Simulation summary

## wurtzite GaN (space group P63mc), Fe on Ga's site next to interstitial H, charge 0, spin 2, about Cs symmetry, nucleus: Ga with 4 N at 1.93 to 1.95 Å, 3.24 Å from the atom with the most spin, mean of 2 alike
HSE06 results
remark: the isotropic part lacks core polarization
gallium-69 hyperfine parameter along the principal axis of weakest coupling: 11.9 MHz
⁶⁹Ga principal hyperfine coupling constant (second largest in magnitude): 12.6 MHz
⁶⁹Ga A-tensor eigenvalue of largest magnitude: 15.9 MHz